First-principles data

| formula | symmetry | method | remark | energy of mixing from BaLaNSe and SrLaNSe in the Pca21 structure [meV/atom] |
|---|---|---|---|---|
| BaSr$_3$La$_4$N$_4$Se$_4$ | No. 1 | AM05 | doubtful: it includes the strain energy of another functional's geometry | 10.24 |